Computed values

When NiIr2Cu21 in P2/m is calculated with HSE06, the calculated E_gap is 0.0 eV.

We ran PBEsol+DMFT on Al₂MnV in P4/mmm (+3% (001) biaxial strain) and found that its calculated E_gap is 0.0 eV.

We ran HSE06 on Ni₂Co₃Ru₃ in Immm (lattice parameters set to Fe₃Co₃Ni₂ values) and found that its calculated E_gap is 0.0 eV.

We ran r²SCAN on Mg₇CdS₆Se₂ in P3m1 (+1% (0001) biaxial strain) and found that its calculated E_gap is 2.9 eV.

We ran HSE06+D3(BJ) on CH₈N₄O₄Se in P1̄ (lattice parameters set to CH₈N₄O₄S values) and found that its calculated E_gap is 6.1 eV.

We ran HSEsol+SOC on TaTi₄C₅ in I4/m (lattice parameters set to Zr₄TaC₅ values) and found that its calculated E_gap is 0.0 eV.

We ran PBEsol on AlFe₃N₄ in R3m (+2.4% equibiaxial strain in (0001), other strain components zero) and found that its calculated E_gap is 0.0 eV.

We ran LDA on MoZnN₂ in P3̄m1 and found that its calculated E_gap is 0.0 eV.

We ran HSE06+D3 on NOClF₄ in I4cm (at p = 2 GPa) and found that its calculated E_gap is 3.8 eV.

We ran HSE06 on Bi2Te3 in R-3m (at 2 GPa) and found that its calculated E_gap is 0.0 eV. Experiment gives Bi2Te3 (R-3m) at ambient pressure a band gap of 0.15 eV (300 K).

We ran HSE06 on LiYbAu2P2 in P-3m1 and found that its calculated E_gap is 0.0 eV.

We ran r2SCAN+D3(BJ) on C₁₃H₁₆Ru in P2₁2₁2₁ (at p = 8 GPa) and found that its calculated E_gap is 3.3 eV.

We ran N12 on Pb₃GeSe₄ in R3̄m and found that its calculated E_gap is 0.0 eV.

We ran HSE06 on Pt₅Ba₆O₁₅ in R32 (lattice parameters set to Ba₆Ni₅O₁₅ values) (remark: doubtful: a missing or small moment may come from starting with too little spin, or none) and found that its calculated E_gap is 0.0 eV.

We ran mTASK on Co3Ni in P-6m2 and found that its calculated E_gap is 0.0 eV.

When Cd₂Mg₂TeSe₃ in Cm is calculated with HSE06, the calculated E_gap is 2.2 eV.

We ran HSE06 on In₅AuY₃ in P6̄2m and found that its calculated E_gap is 0.0 eV.

We ran PBEsol on La2Ni4GaAl3 in P-4m2 (on the lattice of La2Pt4GaAl3) and found that its calculated E_gap is 0.0 eV.

We ran rev-vdW-DF2 on AlSBr in P2₁/m and found that its calculated E_gap is 2.9 eV.

We ran PBEsol on Al₂B₄As₃PSb₂ in Cm and found that its calculated E_gap is 0.4 eV.

When Sn₆SSeTe₄ in Cm is calculated with r²SCAN, the calculated E_gap is 0.2 eV.

We ran PBEsol on Sb₂Ga₂NAs₃ in P3m1 and found that its calculated E_gap is 0.0 eV.

We ran PBEsol on Al₅Cu₂AgNi₂ in C2/m (-2.4% (010) biaxial strain) and found that its calculated E_gap is 0.0 eV.

We ran HISS+SOC on Ag₃Sr₂BaO₆ in C2/m and found that its calculated E_gap is 0.0 eV.